Simulation summary

crystal & symmetry & case & method & remark & result \\
\hline
beta-Ga2O3 & C2/m, No. 12 & Ca_Ga-Al_Ga pair, charge +1, spin 1, on the Ga site with 6 O at a mean 2.00 Å and the Ga site with 6 O at a mean 2.00 Å, about C1 symmetry, nucleus: Ga with 6 O at 1.93 to 2.07 Å, 2.07 Å from the atom with the most spin & HSE & - & ⁶⁹Ga quadrupolar coupling constant C_Q 15.7 MHz; asymmetry parameter of the electric-field-gradient (EFG) tensor 0.52; spin-up minus spin-down electron count in the atom's Voronoi cell -0.005 electrons; N_s↑ − N_s↓ in the atom's PAW sphere -0.003 electrons; site-projected net spin of p character (PAW sphere) -0.005 electrons \\
wurtzite GaN & - & Pt_i, charge +3, spin 1/2, about C1 symmetry, nucleus: Ga with 4 N at 1.82 to 2.09 Å and 1 Pt at 2.40 Å, 2.4 Å from the atom with the most spin & PBEsol on HSE06 geometries & this charge is never the stable one & ⁶⁹Ga quadrupolar coupling constant C_Q -58.5 MHz; spin-up minus spin-down electron count in the atom's Voronoi cell -0.002 electrons \\